N3PSi (Pmn2_1, orthorhombic) was studied in TASK, where its calculated Eg^dir − Eg (TASK) equals 0.19 eV.
Within TASK, Au2BaS2 (I4_1/amd, tetragonal) is found to have a calculated Eg^dir − Eg (TASK) of 0.00 eV.
CsSb2S4 (P-1) was studied in TASK, where its calculated Eg^dir − Eg (TASK) equals 0.35 eV.
Within TASK, CuMg2GaSe4 (I-42m) is found to have a calculated Eg^dir − Eg (TASK) of 0.00 eV.
Within TASK, pyrochlore Ge2Ho2O7 (remark: 4f levels left out) is found to have a calculated Eg^dir − Eg (TASK) of 0.17 eV.
CsGeS5Ta (P-1, triclinic) was studied in TASK, where its calculated Eg^dir − Eg (TASK) equals 0.00 eV.
Cd4MgO5 (I-4, tetragonal) was studied in TASK, where its calculated Eg^dir − Eg (TASK) equals 0.00 eV.
CsNbN2 (Fd-3m) was studied in TASK, where its calculated Eg^dir − Eg (TASK) equals 0.00 eV.
Ga2Mg2Se5 (P-3m1, trigonal) was studied in TASK, where its calculated Eg^dir − Eg (TASK) equals 0.00 eV.
Cd2MgS3 (Cmc2_1, orthorhombic) was studied in TASK, where its calculated Eg^dir − Eg (TASK) equals 0.00 eV.
Within TASK, rhombohedral perovskite GaLaO3 is found to have a calculated Eg^dir − Eg (TASK) of 0.16 eV.
Within TASK, AlNOZn (Pmc2_1, orthorhombic) is found to have a calculated Eg^dir − Eg (TASK) of 0.41 eV.
Mg3Nb6O11 (P-3m1, trigonal) was studied in TASK, where its calculated Eg^dir − Eg (TASK) equals 0.46 eV.
Ti4SnO10 (P-1) was studied in TASK, where its calculated Eg^dir − Eg (TASK) equals 0.00 eV.
MgGa2GeN4 (I-4) was studied in TASK, where its calculated Eg^dir − Eg (TASK) equals 0.00 eV.
orthorhombic F3Y (Pnma, orthorhombic) was studied in TASK, where its calculated Eg^dir − Eg (TASK) equals 0.00 eV.